With r2SCAN, we obtain for CuCdGa4Bi4 (C222, No. 21) (at a pressure of 4.5 GPa) a calculated electronic band gap of 0.00 eV.
Calculations on Al2SbF (P-6m2, No. 187) (same cell size and shape as Ga2SbF) with LDA yield a calculated electronic band gap of 0.00 eV.
Experimentally, HgSe (F-43m) has a band gap of 0.0 eV (zero-gap material). Calculations on cinnabar-type HgSe with GW (G0W0@PBE) yield a calculated electronic band gap of 1.05 eV.
Calculations on Sn2GeSe3 (P-3m1, No. 164) (biaxial ε∥ = -0.75%, (0001) plane) with HSE06 (remark: doubtful: the step to a band edge, which was taken from another method's bands, may not hold here) yield a calculated electronic band gap of 0.00 eV.
With vdW-DF2, we obtain for CdIn2SnO6 (P-3m1) a calculated electronic band gap of 0.00 eV.
Measurements on unstrained BN (h-BN, P63/mmc) find a band gap of 5.97 eV (approximate). With HSE06@PBE, we obtain for h-BN (P63/mmc) (+2.4% biaxial strain in the (0001) plane) a calculated electronic band gap of 4.60 eV.
With PBE, we obtain for ordered In0.25Al0.75Sb (R3m, No. 160) (same cell size and shape as InGa3Sb4) a calculated electronic band gap of 0.61 eV.
With B3LYP, we obtain for InGaAlAs3 (P3m1, No. 156) (biaxial ε∥ = -4.5%, (0001) plane) a calculated electronic band gap of 0.95 eV.
Calculations on Al2BN3 (P3m1, No. 156) with PW91 yield a calculated electronic band gap of 4.49 eV.
Calculations on W2AuAl5 (P4/mmm, No. 123) with SCAN yield a calculated electronic band gap of 0.00 eV.
With r2SCAN+D3(BJ), we obtain for Sb2Se2Te (R-3m, No. 166) a calculated electronic band gap of 0.51 eV.
With LDA, we obtain for TiSn2S3Se3 (P3m1) (+2.4% biaxial strain in the (0001) plane) (remark: doubtful: the gap is so narrow that the bands may be crossed or inverted) a calculated electronic band gap of 0.10 eV.
With r2SCAN+rVV10, we obtain for ScPb2TaO6 (Amm2, No. 38) a calculated electronic band gap of 3.26 eV.
With PBEsol, we obtain for CoPdNi2Ge4 (Pm, No. 6) (-3.6% biaxial strain in (001), no Poisson relaxation) a calculated electronic band gap of 0.00 eV.
As measured, TiO2 (TiO2 (B), C2/m) has a band gap of 3.0 eV (n-type). With PBEsol, we obtain for TiO2(B) (C2/m) (+3.6% uniaxial strain along [010], other dimensions held) a calculated electronic band gap of 2.56 eV.
Calculations on GdAgGe (P-62m) (+1.6% biaxial strain in the (0001) plane, other dimensions held) with LDA yield a calculated electronic band gap of 0.00 eV.
Calculations on InGa5As6 (Cm, No. 8) with HSE03 yield a calculated electronic band gap of 0.56 eV.
Calculations on HfMo2N3 (C2/m, No. 12) (uniaxial strain ∥ [010]: +0.8%) with r2SCAN yield a calculated electronic band gap of 0.00 eV.
With LDA, we obtain for Cu2NF (P-4m2, No. 115) a calculated electronic band gap of 0.00 eV.
In the lab, CaF2 (Fm-3m) shows a band gap of 12.6 eV. Calculations on CaF2 (Fm-3m, No. 225) with HSE06@PBE yield a calculated electronic band gap of 9.48 eV.
Calculations on K2TaSbO6 (P4/mmm, No. 123) with HSE06@PBE yield a calculated electronic band gap of 1.87 eV.
With HSE06, we obtain for ordered Sc0.75In0.25N (Pm-3m, No. 221) (at a pressure of 10 GPa) a calculated electronic band gap of 1.19 eV.
Calculations on Fe3TlSe3 (P63/m) (on the lattice of Fe3TlTe3) with PW91 yield a calculated electronic band gap of 0.00 eV.
With PBEsol, we obtain for a 2D slab of Zr2N2ClBr a calculated electronic band gap of 1.77 eV.